Simulation summary

- monoclinic Mn₂Na₃SbO₆ [C2/m, no. 12]: GW (G0W0@r²SCAN) computed bandgap 3.14 eV